First-principles data

[r²SCAN+rVV10] hydroxylated α-phase Al₂O₃(0001) at 5.1 terminal plus 5.1 bridging OH per nm², reaction O-H* + Si2Cl6 → O-Si(SiCl3)Cl2* + HCl (first ligand exchange; SiCl3 = trichlorosilyl), 1.37 nm² supercell: net change over the step in the simulation cell's out-of-plane dipole (positive outwards, initial surface to final surface, any gas-phase product removed) = -0.25 e Å